Crystal	Symmetry	Method	Volume [Å³/atom]
Nb1 Sc1 V4	F-43m, no. 216	WC	15.4